First-principles data

Compound; Space group; Functional; Result
MnSiB; Cmcm, #63; r2SCAN meta-GGA; ΔE_f -0.2 eV atom⁻¹
NH₄SiBr₃; R3c, #161; r2SCAN+rVV10; "ρ 2.78 g cm⁻³; E_hull (compound itself excluded from the hull) 123 meV atom⁻¹; cohesive energy 3.12 eV atom⁻¹"
SrHf(BO₃)₂; P3̄1c, #163; r2SCAN meta-GGA; volume per atom 12 A^3/atom
AcTaO₄; I4₁/a, #88; GGA-PBE; ΔE_f -3.2 eV atom⁻¹
Ba4Cu2Hg2O9; Pmmm; r2SCAN meta-GGA; magnetic moment per atom 0.0 μB per atom
TlPb₂Te₄; R3̄m, #166; r2SCAN+rVV10; volume per atom 34 A^3/atom
Li₂Ni₃CuSi₂; P4̄m2, #115; r2SCAN meta-GGA; "ρ 6.06 g cm⁻³; E_hull (compound itself excluded from the hull) 11 meV atom⁻¹; cohesive energy 4.20 eV atom⁻¹; density of states at the Fermi level 0.46 per eV per atom"
Mn₂FeCl₆; Pnnm, #58; r2SCAN meta-GGA; volume per atom 22 A^3/atom